Computed values

Crystal & Space group & Case & Method & Filled surface states above valence top [eV] & Tensile surface stress averaged over directions [N/m] \\
\hline
monoclinic O₆PtSbSr₂ & No. 12 & (201̄) surface plane, top layer a half layer of O, then a half layer of Sb, a half layer of O and Sr & r²SCAN & 0.33 & 0.0 \\
orthorhombic vanadyl arsenate (VO(AsO₄)) & No. 62 & (100) surface plane, top layer O, then O₂As & r²SCAN & 0.54 & 1.6 \\
orthorhombic CaO₂Zn & No. 62 & (100) surface plane, top layer O, then CaZn & r²SCAN & 1.53 & -0.5 \\
triclinic F₆RuSr & No. 2 & (11̄0) surface plane, top layer F, then F and F & r²SCAN & 0.49 & 0.7 \\